Formula	Space group	System	Functional	Computed smallest direct gap [eV]
Sb4SeTe5	P2/m	-	HSE06+D3(BJ)	0.304
CsLiI2(100) surface	P4/nmm	d_slab = 11.0 Å	GW (G₀W₀@PBEsol)	6.354
NaLi2Sb(110) surface	Fm-3m	d_slab = 12.0 Å	r²SCAN+rVV10	1.101
GaAlNSb	Cc	-	HSE06 hybrid DFT	1.552
W2S3Se	Cm	-	rev-vdW-DF2	1.516
Sn3As2S6	P-3	(10-11) surface, 8.8 Å film	HISS	2.150
SrCa5S6(010) surface	C2/m	d_slab = 18.1 Å	HISS	3.451
MgInBr3(010) surface	Pnma	d_slab = 5.9 Å	SOGGA	3.328